Simulation summary

| compound | system | functional | remark | quadrupole coupling C_Q of ⁶⁷Zn [MHz] |
|---|---|---|---|---|
| InGaZnO4 in a low-density amorphous state at 5.53 g/cm³ | Zn atom (bonded to 5 O; to 6 O without the defect; 2.47 Å from the defect) at an O vacancy (charge +2; the missing O was bonded to 1 In, 1 Ga and 2 Zn; nearest metals Ga at 2.4 Å, In at 2.5 Å, Zn at 2.5 Å, Zn at 2.8 Å and Ga at 3.2 Å) | HSE06 on r2SCAN geometries | such values missed their lab check; a learned potential made the glass | -39.0 |